We ran MS0 on ZrTiCu₂Si₄ (P4mm, no. 99) and found that its N(E) within ~0.4 eV of EF is 0.390 states/eV per atom.
We ran r²SCAN+SOC on Ca3Mg2Au3 (P63/mcm) and found that its N(E) within ~0.4 eV of EF is 0.490 states/eV per atom.
We ran HSE06 on rhodium incorporated on the cobalt sublattice (Rh(Co)) in Hf₃Co (Cmcm, no. 63) (dopant: Rh, 16.7%) and found that its N(E) within ~0.4 eV of EF is 0.810 states/eV per atom.
We ran r2SCAN on CaFe₄Sb₁₂ skutterudite and found that its N(E) within ~0.4 eV of EF is 0.392 states/eV per atom, its spin polarization near the Fermi level is -80.77 % and its max. atomic spin moment ms is 0.878 μ_B.